Crystal  System  Theory  A_iso(¹³C) [MHz]  Anisotropic ¹³C HFC A_aniso (A∥ = A_iso + 2A_aniso) [MHz]  Atomic spin population (Voronoi partitioning) [electrons]  s-orbital spin population in the atom's PAW sphere [electrons]  Spin-up minus spin-down p occupation in the atom's PAW sphere [electrons]
4H-silicon carbide  C_i-P_Si associate, 4H polytype, charge +1, spin 1, on the hexagonal site of Si, about Cs symmetry, nucleus: C with 4 Si at 1.84 to 1.90 Å, 3.67 Å from the atom with the most spin, mean of 2 alike  HSE06 hybrid DFT  13.8  1.68  0.033  0.004  0.015